Simulation summary

bare w-ZnO(10-10), ordered monolayer of the thiol C2H6S (R-SH → RS* + H*, R = ethyl, H* on a surface anion), 1-molecule cell, 2.98 molecules/nm² | optB88-vdW on rev-vdW-DF2 geometries (remark: this kind of calculation missed its lab check; such changes were mostly too negative) | ΔΦ (vacuum level shift, no band bending): -1.12 eV
transition state for N diffusion into Si-terminated NiSi2(111), 3 N adatoms per cell (5.9 per nm²), the least tightly bound one between its lowest-energy adsorbed and absorbed (up to 2.58 Å deep) states, the rest staying on the surface | rev-vdW-DF2 (remark: the layer reconstructs the surface, and other reconstructions may be lower; a whole plane shifted sideways, so it may depend on the slab's size; the saddle leads to a state with a displaced host atom) | magnitude of the largest host-atom displacement from all N in the simulation cell: 2.86 Å | substrate distortion energy E_dist per cell from all nitrogen atoms combined: 4.32 eV
hafnon (hafnium silicate), F_O–B_Si, charge -1, spin 1/2, about Cs symmetry, nucleus: O with 1 Si at 1.65 Å and 2 Hf at 2.08 to 2.25 Å, 2.85 Å from the atom with the most spin, mean of 2 alike | PBEsol on HSE06 geometries (remark: this charge is never the stable one) | ¹⁷O isotropic hyperfine coupling constant: -45.7 MHz | A_dip(¹⁷O) (A∥ = A_iso + 2A_dip): -5.93 MHz | ¹⁷O C_Q: 2.67 MHz | net unpaired spin inside the atomic Voronoi polyhedron: 0.051 electrons
molybdenum (Im-3m, cubic), Ar randomly substituted for Mo, concentration of 6.0 per 100 host sites | DFT (PBEsol) | density of states at the Fermi level: 0.64 states/(eV atom)
gaseous Si(OMe)3(dmae), name: (2-dimethylaminoethoxy)trimethoxysilane | G0W0@ωB97X-D3(BJ)//ωB97X-D3(BJ) | ionization energy of occupied level 1, counted from the highest, degenerate levels grouped: 8.5 eV | ionization energy of occupied level 2, counted from the highest, degenerate levels grouped: 10.5 eV | ionization energy of occupied level 3, counted from the highest, degenerate levels grouped: 11.0 eV | ionization energy of occupied level 4, counted from the highest, degenerate levels grouped: 11.5 eV | ionization energy of occupied level 5, counted from the highest, degenerate levels grouped: 11.8 eV | ionization energy of occupied level 6, counted from the highest, degenerate levels grouped: 12.0 eV
tungsten carbide (P-6m2, hexagonal), one B atom captured by the C monovacancy, 6 W and 2 C around the boron atom | r2SCAN meta-GGA (remark: not checked against measurements) | E_b of interstitial B to the vacancy (no ZPE, E_b > 0 for attraction): 2.58 eV | ZPE-corrected binding energy of interstitial boron to the vacancy (positive for attraction): 2.58 eV
amorphous multicomponent oxide with In, Ga and Zn cations in a mole ratio of 2:1:3, O atom (bonded to 4 Zn; 3.64 Å from the defect) at interstitial H (charge -1; as a hydroxyl; nearest metals In at 2.5 Å, In at 2.5 Å, Zn at 2.9 Å, In at 2.9 Å and Zn at 3.0 Å) | LAK on r²SCAN geometries (remark: such values missed their lab check; a learned potential made the glass; metals trap two of the electrons, and in HSE06 such forms are almost never as stable as charge +1; includes a lasting rearrangement of the glass) | ¹⁷O NMR quadrupolar coupling parameter C_Q: 2.60 MHz
Aurivillius-phase strontium bismuth tantalate (Cmc21, orthorhombic), B_O, 8b site, 1 Ta neighbours, mean distance 1.89 Å, μ_i = μ_i(elemental phase) | HSE06 hybrid DFT (remark: an unsure finite-size correction; a lower state may be missing; not checked against measurements) | formation energy (E_F = E_g/2): -2.77 eV | defect charge state q (E_F at midgap): 5 e | defect formation energy ΔH_D,q (q = +5, E_F = E_V): -12.16 eV
adsorbed H2 on Al-terminated RuAl(100) carrying 5.6 pre-adsorbed Cl per nm², periodic surface cell of 1.07 square nanometres | r²SCAN+rVV10//rev-vdW-DF2 (remark: the same calculation in rev-vdW-DF2 missed its lab check on clean surfaces; the search may have missed a lower arrangement of the layer) | adsorption energy ΔE_ads (exothermic negative): -0.28 eV | shift in adsorption energy vs. the clean surface (positive if weaker): -0.23 eV
lone Rh adatom on an octahedrally coordinated (1T) HfS2 monolayer | transition-state theory on rev-vdW-DF2 with r²SCAN+rVV10's prefactor (remark: the same calculation in r2SCAN+rVV10 missed its lab check on barriers) | rate constant k_hop(25 °C) per path, easiest direction: 0.0061 s⁻¹ | rate constant k_hop(100 °C) per path, easiest direction: 5.6 s⁻¹ | rate constant k_hop(250 °C) per path, easiest direction: 14000 s⁻¹ | rate constant k_hop(400 °C) per path, easiest direction: 1e+06 s⁻¹
Si(111), with one OH on each top Si atom, band of the bend of OH bonded to Si (mixed with the motion of the slab's own bonds; Si-O stretch of OH bonded to Si; 8 modes per cell) at the reacting site before the step O-H* + HfCl4 → O-HfCl3* + HCl, 1.2 nm² cell | rev-vdW-DF2 (remark: an idealized termination) | harmonic freq. (intensity-weighted avg.): 924 cm-1
tantalum diboride (P6/mmm, hexagonal), Nb_i | r2SCAN meta-GGA (remark: not checked against measurements; the ideal crystal is unstable in this method; it pushes an atom of Ta off its site) | heat of solution of Nb from bulk niobium: 11.06 eV
Ti(N(CH3)2)4 adsorbed on Si-terminated C54-TiSi2(111) precovered with 5.5 I per nm², periodic surface cell of 1.82 square nanometres | rev-vdW-DF2 (remark: this method missed its lab check on clean surfaces) | adsorption energy ΔE_ads (exothermic negative): -0.73 eV
the reaction Ti(N(CH3)2)2Cl2* → Ti(N(CH3)2)Cl2* + N(CH3)2* on Al-terminated γ-TiAl(110) precovered with 3.7 CH3CH(CH2)CH3 per nm², 1.37 nm² cell | rev-vdW-DF2 (remark: the surface itself rearranges; the layer rearranges into a higher form than its reference, and a lower one may exist; may include a further rebuilding of the surface) | breaking Ti-N bond distance at the TS: 2.85 Å | imaginary frequency of the transition state (magnitude, rigid slab): 160 cm-1 | Q_ads^TS (Bader, net): -1.23 e | ZPVE correction to the forward barrier height: 0.06 eV
aqueous conversion of [Pb(C2H4NO2)2] (distorted seesaw, singlet, ligand bound by 2 amine N and 2 carboxyl O) to [Pb(C2H4NO2)2(H2O)] (square pyramidal, singlet, ligand bound by 2 amine N and 2 carboxyl O), balanced by liquid water; ligand, in any protonation state: glycinate | PBE0-D3(BJ)/SMD//B3LYP-D4 with no outer waters (remark: not checked against measurements) | standard Gibbs free energy change at 25 °C: 17.5 kJ mol⁻¹
Al2O3/In0.5Ga0.5As(110) interface with a nearby arsenic vacancy, site 9.1 Å inside In0.5Ga0.5As from interface 2, where the lower (110) face of In0.5Ga0.5As meets Al2O3, with 2 Ga and 2 In nearest neighbours | HSE06 hybrid DFT (remark: one site in one model; one charge is only metastable; this method missed its lab check) | (+3/+1) charge transition level above the VBM of In0.5Ga0.5As: -0.24 eV | thermodynamic transition level (+3/+1), energy below the conduction band edge of In0.5Ga0.5As: 0.76 eV | +3/+1 CTL referenced to the VBM of amorphous Al2O3: 3.13 eV | E_C − E_t (+3/+1, a-Al2O3): 2.31 eV | (+2/+1) charge transition level above the VBM of In0.5Ga0.5As: -0.54 eV | thermodynamic transition level (+2/+1), energy below the conduction band edge of In0.5Ga0.5As: 1.06 eV